PuCe3Sr4N8 in R-3m; r2SCAN; heat of formation -1.4 eV per atom
Ir4Ru4Co in I4/mmm; r2SCAN; free-carrier plasma energy without interband screening 6.18 eV; lowest bare plasma energy over all polarisations 6.00 eV; plasmonic figure of merit −ε′/ε″ at 633 nm 0.60; total solar absorptance of an opaque surface 22 %; luminous transmittance of a 10 nm thick film 8 %; hyperbolic spectral bandwidth Δ(ħω) 0.00 eV
C5H14AsF3O2P2 in P-1; HSE06; theoretical direct band gap 6.66 eV; theoretical band gap with SOC 6.62 eV
ScZnRbSe3 in Cmcm; r2SCAN+rVV10; heat of formation -1.5 eV per atom